In$_{2}$Al$_{2}$AsSb$_{3}$ [Cmm2] / WC (remark: doubtful: it includes the strain energy of another functional's geometry) / formation energy referenced to the P$\bar{4}$3m phases of In$_{4}$AsSb$_{3}$ and Al$_{4}$AsSb$_{3}$ 8.535 meV per atom